Simulation summary

## Sr<sub>3</sub>Al<sub>2</sub>Hf<sub>3</sub>O<sub>12</sub> in R3, Hf<sub>Al</sub><sup>0</sup> defect (site 2 of 2), vs. pure elements, 40 atoms/cell
DFT-PBEsol results
ΔE<sub>f</sub>: 0.5 eV

## ordered Mg<sub>0.2</sub>Zn<sub>0.8</sub>Se in I-4, V<sub>Se</sub><sup>0</sup> defect (next to 4 Zn), vs. pure elements, 30 atoms/cell
DFT-r2SCAN results
ΔE<sub>f</sub>: 4.0 eV